Relaxed structures from a DFT study of Ge on Ga's site at the Ga core of the Lomer edge dislocation in GaAs (F-43m)

They can include metastable forms and reference structures, such as a clean host or a free molecule. Learned potentials proposed many of the starting structures, and made any amorphous part.

The defect in the dipole's cell (As280Ga279Ge, charge -1), relaxed in r2SCAN:
560
Lattice="19.9079 -20.1493 -2.0116 19.9108 20.1493 1.9971 0 0 16.0337" pbc="T T T"
Ga 19.949 -18 -0.009
As 22.044 -16.562 -0.01
As 18.086 -16.492 -0.006
Ga 24.438 -12.287 -0.011
Ga 20.453 -12.24 -0.007
Ga 16.55 -12.145 -0.007
Ga 12.632 -11.986 -0.004
As 26.512 -10.893 -0.012
As 18.535 -10.753 -0.006
As 22.464 -10.807 -0.008
As 10.615 -10.679 -0.002
As 14.639 -10.682 -0.004
Ga 8.628 -6.679 -0.004
Ga 12.605 -6.684 -0.005
Ga 16.501 -6.558 -0.01
Ga 20.383 -6.476 -0.007
Ga 24.398 -6.466 -0.01
Ga 28.489 -6.392 -0.011
Ga 32.565 -6.393 -0.012
As 10.62 -5.372 0.004
As 6.727 -5.223 -0.003
As 14.498 -5.216 -0.01
As 18.364 -5.039 -0.003
As 22.33 -5.027 -0.009
As 26.372 -4.979 -0.007
As 34.68 -4.978 -0.015
As 30.527 -4.875 -0.011
Ga 9.387 -1.223 0.01
Ga 11.818 -1.199 0.009
Ga 5.542 -0.82 0.001
Ga 15.689 -0.818 0.002
Ga 1.534 -0.738 0
Ga 19.7 -0.739 -0.007
Ga 23.739 -0.697 -0.006
Ga 37.315 -0.695 -0.016
Ga 27.795 -0.627 -0.011
Ga 33.255 -0.626 -0.012
As 19.552 -19.4 1.995
Ga 18.307 -15.084 1.998
Ga 22.26 -15.139 1.994
As 20.339 -13.658 1.998
As 24.348 -13.74 1.993
As 16.478 -13.519 1.997
Ga 18.535 -9.355 1.996
Ga 22.47 -9.362 1.997
Ga 26.509 -9.403 1.992
Ga 10.615 -9.335 2
Ga 14.631 -9.336 1.999
As 8.606 -8.017 2.001
As 12.627 -8.019 2.001
As 16.577 -7.927 1.996
As 20.478 -7.9 1.997
As 24.476 -7.928 1.995
As 28.509 -7.889 1.993
Ga 10.616 -4.028 2.002
Ga 6.837 -3.86 2.001
Ga 14.392 -3.857 1.999
Ga 18.173 -3.623 1.999
Ga 22.144 -3.594 1.995
Ga 26.238 -3.518 1.996
Ga 34.814 -3.517 1.989
Ga 30.526 -3.372 1.993
As 8.791 -2.515 2.002
As 12.439 -2.511 1.991
As 5.114 -2.213 2.003
As 16.117 -2.213 2.001
As 20.056 -2.143 1.997
As 24.068 -2.118 1.998
As 36.985 -2.116 1.988
As 28.223 -2.012 1.993
As 32.828 -2.012 1.992
Ga 8.184 1.917 2.006
Ga 13.042 1.921 2.007
Ga 4.054 2.104 2.005
Ga 17.178 2.104 1.998
Ga 21.194 2.149 1.999
Ga 25.107 2.214 1.995
Ga 35.945 2.214 1.992
Ga 28.789 2.67 1.996
Ga 32.26 2.669 1.99
As 10.616 3.107 2.002
As 6.243 3.47 2.002
As 14.988 3.468 1.999
As 19.097 3.585 2
As 23.054 3.658 1.996
As 26.766 3.929 1.996
As 34.284 3.928 1.991
As 30.525 4.269 1.993
Ga 8.604 7.719 2.001
Ga 12.632 7.72 2.001
Ga 16.702 7.857 1.998
Ga 20.688 7.909 1.996
Ga 24.591 8.006 1.997
Ga 28.509 8.164 1.994
As 10.617 9.238 2
As 14.631 9.255 2.001
As 18.675 9.34 1.995
As 22.605 9.397 1.997
As 26.502 9.468 1.996
Ga 24.638 13.587 1.994
Ga 16.748 13.684 1.998
Ga 20.761 13.674 1.997
As 18.815 15.124 1.998
As 22.781 15.111 1.996
Ga 19.949 -18 3.999
As 22.045 -16.563 3.998
As 18.086 -16.492 4.002
Ga 24.438 -12.287 3.998
Ga 20.451 -12.237 4.001
Ga 16.549 -12.144 4.001
Ga 12.631 -11.984 4.004
As 26.512 -10.893 3.996
As 22.464 -10.807 4.001
As 10.615 -10.675 4.004
As 14.639 -10.681 4.003
As 18.533 -10.748 4.001
Ga 8.63 -6.674 4.005
Ga 12.601 -6.675 4.003
Ga 16.502 -6.559 4.002
Ga 20.382 -6.474 4
Ga 24.397 -6.466 3.999
Ga 28.489 -6.392 3.997
Ga 32.565 -6.392 3.996
As 10.616 -5.363 4.004
As 6.725 -5.223 4.005
As 14.503 -5.22 4.003
As 18.362 -5.037 4.002
As 22.329 -5.026 3.999
As 26.372 -4.978 4.001
As 34.68 -4.978 3.993
As 30.527 -4.875 3.997
Ga 9.396 -1.233 4.004
Ga 11.831 -1.231 4.004
Ga 5.546 -0.818 4.006
Ga 15.684 -0.815 4.003
Ga 1.535 -0.738 4.008
Ga 19.699 -0.737 4.001
Ga 23.739 -0.697 4.002
Ga 37.315 -0.696 3.992
Ga 27.795 -0.628 3.997
Ga 33.254 -0.627 3.997
As 7.748 0.53 4.005
As 13.482 0.53 4.003
As 3.676 0.7 4.008
As 17.556 0.7 4.001
As 21.591 0.749 4.003
As 25.611 0.839 3.998
As 35.442 0.839 3.996
As 29.279 1.333 4
As 31.77 1.333 3.994
Ga 10.617 4.639 4.004
Ga 6.406 4.915 4.006
Ga 14.826 4.915 4.003
Ga 18.882 5.008 4.004
Ga 22.834 5.067 4
Ga 26.677 5.3 4
Ga 34.374 5.299 3.995
Ga 30.526 5.567 3.997
As 8.584 6.212 4.005
As 12.649 6.213 4.004
As 16.794 6.407 4.004
As 20.801 6.49 4.001
As 24.662 6.631 4.001
As 28.516 6.832 3.999
As 32.536 6.832 3.997
Ga 10.619 10.746 4.004
Ga 14.636 10.746 4.005
Ga 18.671 10.785 4.001
Ga 22.605 10.791 4
Ga 26.512 10.815 3.999
As 16.667 12.222 4.002
As 20.663 12.248 4.001
As 24.562 12.218 3.999
As 12.636 12.259 4.004
Ga 22.971 16.525 4
Ga 19.001 16.556 4.002
As 21.088 18.006 4.001
As 19.552 -19.4 6.003
Ga 18.307 -15.084 6.006
Ga 22.261 -15.139 6.002
As 20.34 -13.659 6.005
As 24.349 -13.741 6.002
As 16.478 -13.519 6.005
Ga 18.535 -9.355 6.006
Ga 22.47 -9.361 6.004
Ga 26.509 -9.403 6
Ga 10.615 -9.335 6.009
Ga 14.631 -9.336 6.006
As 8.607 -8.017 6.009
As 12.627 -8.019 6.006
As 16.577 -7.927 6.009
As 20.478 -7.899 6.004
As 24.476 -7.928 6.003
As 28.509 -7.889 6.001
Ga 10.616 -4.028 6.006
Ga 6.837 -3.86 6.009
Ga 14.392 -3.857 6.008
Ga 18.173 -3.623 6.005
Ga 22.144 -3.594 6.003
Ga 26.239 -3.518 6.005
Ga 34.814 -3.517 5.998
Ga 30.527 -3.372 6.001
As 8.791 -2.514 6.006
As 12.439 -2.511 6.018
As 5.114 -2.213 6.009
As 16.117 -2.213 6.004
As 20.056 -2.143 6.004
As 24.068 -2.118 6.007
As 36.985 -2.116 5.996
As 28.223 -2.012 6.002
As 32.828 -2.013 6.001
Ga 8.184 1.917 6.005
Ga 13.042 1.921 6
Ga 4.054 2.103 6.011
Ga 17.178 2.104 6.003
Ga 21.194 2.149 6.007
Ga 25.107 2.214 6.003
Ga 35.945 2.214 6
Ga 28.789 2.67 6.005
Ga 32.26 2.669 5.998
As 10.616 3.107 6.007
As 6.243 3.47 6.01
As 14.988 3.468 6.006
As 19.097 3.585 6.008
As 23.054 3.658 6.004
As 26.766 3.929 6.004
As 34.284 3.928 5.999
As 30.525 4.269 6.001
Ga 8.604 7.719 6.008
Ga 12.632 7.72 6.007
Ga 16.703 7.857 6.01
Ga 20.689 7.91 6.005
Ga 24.592 8.008 6.005
Ga 28.51 8.166 6.002
As 10.617 9.238 6.009
As 14.631 9.255 6.01
As 18.676 9.34 6.007
As 22.606 9.398 6.005
As 26.503 9.47 6.003
Ga 24.638 13.587 6.003
Ga 16.747 13.684 6.007
Ga 20.761 13.674 6.005
As 18.814 15.124 6.006
As 22.779 15.111 6.004
Ga 19.95 -18 8.007
As 22.047 -16.562 8.006
As 18.088 -16.492 8.01
Ga 24.438 -12.287 8.006
Ga 20.453 -12.24 8.009
Ga 16.55 -12.145 8.009
Ga 12.632 -11.986 8.011
As 26.513 -10.893 8.005
As 18.535 -10.753 8.008
As 22.464 -10.807 8.009
As 10.615 -10.679 8.011
As 14.639 -10.682 8.01
Ga 8.628 -6.679 8.015
Ga 12.605 -6.684 8.012
Ga 16.501 -6.558 8.015
Ga 20.383 -6.476 8.008
Ga 24.398 -6.466 8.007
Ga 28.489 -6.392 8.006
Ga 32.565 -6.392 8.005
As 10.62 -5.372 8.005
As 6.727 -5.222 8.014
As 14.498 -5.216 8.017
As 18.363 -5.039 8.008
As 22.329 -5.027 8.007
As 26.372 -4.978 8.009
As 34.68 -4.977 8.002
As 30.527 -4.875 8.005
Ga 9.387 -1.222 7.998
Ga 11.818 -1.198 8
Ga 5.542 -0.82 8.011
Ga 15.689 -0.818 8.004
Ga 1.535 -0.738 8.016
Ga 19.7 -0.739 8.008
Ga 23.739 -0.697 8.011
Ga 37.315 -0.696 8
Ga 27.795 -0.628 8.006
Ga 33.255 -0.627 8.005
As 7.741 0.537 8.011
As 13.488 0.537 8.007
As 3.675 0.701 8.016
As 17.557 0.701 8.008
As 21.59 0.749 8.011
As 25.611 0.839 8.007
As 35.442 0.839 8.004
As 29.279 1.333 8.009
As 31.77 1.333 8.002
Ga 10.618 4.643 8.004
Ga 6.408 4.913 8.013
Ga 14.819 4.905 8.014
Ga 18.88 5.008 8.012
Ga 22.833 5.066 8.008
Ga 26.676 5.3 8.008
Ga 34.374 5.299 8.003
Ga 30.526 5.567 8.005
As 8.584 6.213 8.013
As 12.649 6.213 8.012
As 16.788 6.401 8.016
As 20.8 6.49 8.009
As 24.662 6.631 8.008
As 28.516 6.832 8.006
As 32.536 6.832 8.004
Ga 10.618 10.747 8.012
Ga 14.635 10.746 8.013
Ga 18.673 10.788 8.01
Ga 22.605 10.792 8.01
Ga 26.512 10.815 8.007
As 16.667 12.222 8.011
As 20.664 12.25 8.009
As 24.562 12.218 8.008
As 12.635 12.259 8.013
Ga 22.971 16.525 8.008
Ga 19.001 16.556 8.011
As 21.088 18.006 8.009
As 19.558 -19.4 10.011
Ga 18.308 -15.084 10.014
Ga 22.261 -15.139 10.01
As 20.34 -13.659 10.013
As 24.349 -13.74 10.01
As 16.479 -13.52 10.013
Ga 18.54 -9.361 10.012
Ga 22.471 -9.362 10.013
Ga 26.51 -9.403 10.009
Ga 10.614 -9.341 10.016
Ga 14.633 -9.341 10.015
As 8.605 -8.024 10.016
As 12.626 -8.027 10.014
As 16.582 -7.936 10.013
As 20.479 -7.901 10.013
As 24.477 -7.928 10.011
As 28.509 -7.889 10.01
Ga 10.607 -4.062 10.016
Ga 6.83 -3.868 10.023
Ga 14.418 -3.87 10.035
Ga 18.183 -3.632 10.013
Ga 22.146 -3.595 10.012
Ga 26.239 -3.518 10.013
Ga 34.815 -3.517 10.006
Ga 30.527 -3.371 10.01
As 8.8 -2.529 9.994
As 12.435 -2.53 10.007
As 5.118 -2.211 10.018
As 16.127 -2.215 10.008
As 20.057 -2.144 10.012
As 24.068 -2.118 10.015
As 36.987 -2.116 10.005
As 28.223 -2.012 10.01
As 32.829 -2.012 10.01
Ga 8.194 1.921 10.007
Ga 13.015 1.917 9.999
Ga 4.058 2.104 10.018
Ga 17.174 2.102 10.011
Ga 21.192 2.148 10.015
Ga 25.105 2.214 10.011
Ga 35.946 2.214 10.008
Ga 28.789 2.67 10.013
Ga 32.26 2.669 10.006
As 10.612 3.115 10.013
As 6.247 3.469 10.02
As 14.976 3.455 10.026
As 19.093 3.584 10.017
As 23.052 3.658 10.012
As 26.766 3.929 10.012
As 34.284 3.928 10.007
As 30.525 4.269 10.009
Ga 8.604 7.72 10.016
Ga 12.631 7.721 10.016
Ga 16.703 7.86 10.017
Ga 20.688 7.91 10.013
Ga 24.591 8.006 10.013
Ga 28.509 8.164 10.01
As 10.617 9.239 10.017
As 14.631 9.256 10.018
As 18.676 9.341 10.014
As 22.605 9.397 10.013
As 26.502 9.468 10.01
Ga 24.638 13.587 10.013
Ga 16.748 13.685 10.015
Ga 20.762 13.675 10.014
As 18.815 15.124 10.015
As 22.781 15.112 10.012
Ga 19.95 -18 12.016
As 22.047 -16.562 12.014
As 18.088 -16.492 12.018
Ga 24.439 -12.287 12.014
Ga 20.453 -12.24 12.018
Ga 16.551 -12.146 12.018
Ga 12.632 -11.987 12.02
As 26.513 -10.893 12.013
As 18.536 -10.753 12.018
As 22.465 -10.807 12.017
As 10.615 -10.68 12.021
As 14.64 -10.684 12.019
Ga 8.624 -6.691 12.022
Ga 12.602 -6.695 12.02
Ga 16.518 -6.575 12.019
Ga 20.387 -6.478 12.017
Ga 24.399 -6.467 12.016
Ga 28.49 -6.392 12.015
Ga 32.565 -6.392 12.013
As 10.615 -5.383 12.021
As 6.725 -5.23 12.022
As 14.51 -5.245 12.02
As 18.367 -5.041 12.019
As 22.331 -5.027 12.016
As 26.373 -4.979 12.018
As 34.68 -4.977 12.01
As 30.527 -4.875 12.014
Ga 9.325 -1.3 12.021
Ge 11.835 -1.284 12.021
Ga 5.554 -0.822 12.023
Ga 15.711 -0.847 12.02
Ga 1.541 -0.739 12.025
Ga 19.699 -0.742 12.017
Ga 23.737 -0.698 12.019
Ga 37.318 -0.696 12.009
Ga 27.794 -0.627 12.014
Ga 33.256 -0.626 12.014
As 7.777 0.543 12.022
As 13.471 0.51 12.02
As 3.688 0.702 12.025
As 17.55 0.704 12.018
As 21.587 0.749 12.02
As 25.609 0.84 12.015
As 35.445 0.839 12.013
As 29.279 1.333 12.017
As 31.77 1.333 12.011
Ga 10.618 4.644 12.021
Ga 6.408 4.915 12.023
Ga 14.822 4.914 12.019
Ga 18.88 5.008 12.02
Ga 22.833 5.066 12.016
Ga 26.676 5.299 12.017
Ga 34.375 5.298 12.011
Ga 30.526 5.567 12.014
As 8.585 6.213 12.022
As 12.648 6.215 12.021
As 16.791 6.405 12.021
As 20.8 6.49 12.017
As 24.661 6.631 12.017
As 28.516 6.831 12.014
As 32.536 6.831 12.013
Ga 10.618 10.747 12.021
Ga 14.635 10.746 12.022
Ga 18.672 10.787 12.018
Ga 22.603 10.79 12.017
Ga 26.509 10.81 12.015
As 16.667 12.222 12.019
As 20.663 12.249 12.018
As 24.561 12.215 12.015
As 12.635 12.26 12.021
Ga 22.972 16.524 12.017
Ga 19.003 16.556 12.019
As 21.092 18.006 12.018
As 19.552 -19.399 14.02
Ga 18.308 -15.084 14.023
Ga 22.261 -15.14 14.019
As 20.34 -13.659 14.022
As 24.349 -13.741 14.018
As 16.479 -13.52 14.022
Ga 18.54 -9.361 14.023
Ga 22.471 -9.362 14.022
Ga 26.51 -9.403 14.018
Ga 10.614 -9.342 14.026
Ga 14.633 -9.341 14.024
As 8.605 -8.024 14.028
As 12.626 -8.027 14.027
As 16.582 -7.936 14.026
As 20.479 -7.901 14.022
As 24.477 -7.928 14.02
As 28.509 -7.889 14.018
Ga 10.607 -4.062 14.026
Ga 6.829 -3.868 14.022
Ga 14.418 -3.87 14.005
Ga 18.183 -3.632 14.025
Ga 22.146 -3.595 14.02
Ga 26.239 -3.518 14.022
Ga 34.815 -3.517 14.015
Ga 30.527 -3.371 14.018
As 8.8 -2.529 14.048
As 12.435 -2.53 14.035
As 5.118 -2.211 14.027
As 16.127 -2.215 14.032
As 20.057 -2.144 14.022
As 24.068 -2.118 14.024
As 36.987 -2.116 14.013
As 28.223 -2.012 14.018
As 32.829 -2.012 14.018
Ga 8.194 1.921 14.037
Ga 13.015 1.917 14.042
Ga 4.058 2.104 14.03
Ga 17.174 2.102 14.024
Ga 21.191 2.148 14.024
Ga 25.105 2.214 14.02
Ga 35.946 2.214 14.017
Ga 28.789 2.67 14.021
Ga 32.26 2.669 14.015
As 10.612 3.115 14.029
As 6.247 3.469 14.025
As 14.976 3.455 14.013
As 19.093 3.584 14.024
As 23.052 3.658 14.02
As 26.766 3.929 14.021
As 34.284 3.928 14.015
As 30.525 4.269 14.018
Ga 8.605 7.72 14.026
Ga 12.631 7.721 14.026
Ga 16.703 7.86 14.025
Ga 20.688 7.909 14.021
Ga 24.591 8.005 14.021
Ga 28.509 8.163 14.019
As 10.617 9.239 14.026
As 14.63 9.256 14.026
As 18.676 9.341 14.022
As 22.605 9.397 14.022
As 26.502 9.467 14.02
Ga 24.633 13.582 14.02
Ga 16.747 13.684 14.024
Ga 20.761 13.673 14.022
As 18.815 15.124 14.023
As 22.78 15.111 14.021
As 7.741 0.536 16.033
As 13.488 0.537 16.034
As 3.675 0.701 16.033
As 17.557 0.701 16.027
As 21.59 0.749 16.028
As 25.611 0.84 16.024
As 35.442 0.839 16.021
As 29.279 1.333 16.026
As 31.77 1.333 16.019
Ga 10.618 4.643 16.038
Ga 6.408 4.913 16.032
Ga 14.819 4.904 16.025
Ga 18.88 5.008 16.029
Ga 22.833 5.066 16.025
Ga 26.676 5.299 16.025
Ga 34.375 5.298 16.02
Ga 30.526 5.567 16.023
As 8.584 6.213 16.031
As 12.649 6.213 16.029
As 16.788 6.401 16.025
As 20.799 6.489 16.025
As 24.661 6.631 16.026
As 28.515 6.831 16.024
As 32.536 6.831 16.022
Ga 10.618 10.747 16.03
Ga 14.635 10.746 16.03
Ga 18.672 10.787 16.026
Ga 22.603 10.79 16.026
Ga 26.509 10.81 16.025
As 16.667 12.222 16.028
As 20.663 12.249 16.026
As 24.561 12.215 16.025
As 12.635 12.259 16.03
Ga 22.972 16.523 16.025
Ga 19.003 16.556 16.027
As 21.092 18.006 16.026
